We ran DFT (PBEsol) on MoAs2 (molybdenum diarsenide) in C2/m, no. 12 (relaxed from C2) and found that its formation energy from the elements is -0.31 eV atom⁻¹.
We ran DFT (LDA) on W2CuRh in Pmm2 and found that its formation energy from the elements is 0.07 eV atom⁻¹.
When the magnesium mercury zinc sulfide Mg3Hg2ZnS6 in P3m1, no. 156 is calculated with MS0, the formation energy from the elements is -0.97 eV atom⁻¹.
We ran DFT (r2SCAN) on intermetallic Ni3Co2Cu in P-3m1, no. 164 and found that its formation energy from the elements is 0.09 eV atom⁻¹.
We ran DFT (PBEsol) on the scandium gallium aluminum nitride ScGaAlN3 in Imm2, no. 44 and found that its formation energy from the elements is -1.14 eV atom⁻¹.
We ran MACE-MPA-0 (machine-learned potential) on SrO2 (strontium peroxide) in P42/mnm, no. 136 and found that its formation energy from the elements is -2.01 eV atom⁻¹. In experiments on SrO2 (I4/mmm), the formation enthalpy is -633.4 kJ/mol (298 K).
We ran hybrid DFT (HSE06) on PbZnSeTe in P3m1, no. 156 and found that its formation energy from the elements is -0.49 eV atom⁻¹.
We ran DFT (r2SCAN) on ordered Mg0.25Zn0.75Se0.5Te0.5 in C2, no. 5 and found that its formation energy from the elements is -0.82 eV atom⁻¹.
We ran hybrid DFT (HSE06) on intermetallic ZrRuCoAl in F-43m, no. 216 and found that its formation energy from the elements is -0.69 eV atom⁻¹.
When intermetallic SrPd5 in P6/mmm, no. 191 is calculated with vdW-DF-cx, the formation energy from the elements is -0.34 eV atom⁻¹.
We ran mBEEF on MoSiSb in P4/nmm, no. 129 and found that its formation energy from the elements is -0.11 eV atom⁻¹.
We ran vdW-DF2 on the yttrium indium oxide Y6In2O in Fm-3m, no. 225 and found that its formation energy from the elements is -0.89 eV atom⁻¹.
We ran DFT (r2SCAN) on Ag2CdSnTe4 in I-42m and found that its formation energy from the elements is -0.27 eV atom⁻¹.
We ran OFR2 on ordered Si0.375Ge0.625 in Pmm2, no. 25 and found that its formation energy from the elements is 0.01 eV atom⁻¹.
We ran DFT (PBEsol) on the potassium beryllium antimonide KBeSb in P-6m2, no. 187 and found that its formation energy from the elements is -0.21 eV atom⁻¹.
When the lead cadmium telluride Pb4CdTe5 in Immm, no. 71 is calculated with DFT (r2SCAN), the formation energy from the elements is -0.48 eV atom⁻¹.